First-principles data

thermally activated (plasma-free) ALD of WSi₂ on tetragonal WSi₂(112) with Si termination, half-cycles in the order W(CH₃)₆, SiH₃CH₃, doses: 10 Pa for 2 s then 100 Pa for 10 s, with 5 s purges
functional: a mean-field microkinetic model on RPBE//rev-vdW-DF2 (worse than guessing on published processes)
remark: this model missed its lab check; growth from the precursor alone may be false; the model has no sink for the precursor's carbon, so any that stays limits growth; saturation is unsure, as dense layers rebuild the surface; no growth of WSi2; that may be false, as this functional puts deposition too far uphill
net Si growth per cycle (100 °C): 0.00 atoms/nm²
net W growth per cycle (100 °C): 0.00 atoms/nm²
net Si growth per cycle (200 °C): 0.00 atoms/nm²
net W growth per cycle (200 °C): 0.00 atoms/nm²

thermal ALD of TiSi2 on Si-terminated C54-TiSi2(111) from TiCpCl3, then SiH3N(CH3)2, doses: 10 Pa for 2 s then 100 Pa for 10 s, with 5 s purges
functional: a mean-field microkinetic model on rev-vdW-DF2 (worse than guessing on published processes)
remark: this model missed its lab check; the model has no sink for the precursor's carbon, so any that stays limits growth; saturation is unsure, as dense layers rebuild the surface; no growth of TiSi2, with solid SiC favoured; that may be false, as this functional puts deposition too far uphill; not yet steady
net Si growth per cycle (400 °C): 0.012 atoms/nm²
net Ti growth per cycle (400 °C): 0.0059 atoms/nm²

TaSi₂-on-TaSi₂(101̄2) thermal ALD (Si-terminated starting surface, TaBr₅ pulse then Si₂H₆ pulse), doses: 10 Pa for 2 s then 100 Pa for 10 s, with 5 s purges
functional: a mean-field microkinetic model on optB88-vdW//rev-vdW-DF2 (worse than guessing on published processes)
remark: this model missed its lab check; some by-products' volatility is assumed; saturation is unsure, as dense layers rebuild the surface; no growth of TaSi2; that may be false, as this functional puts deposition too far uphill; the outcome rests on a by-product's vapour pressure, which is very unsure
net Si growth per cycle (200 °C): 0.12 atoms/nm²
net Ta growth per cycle (200 °C): 0.060 atoms/nm²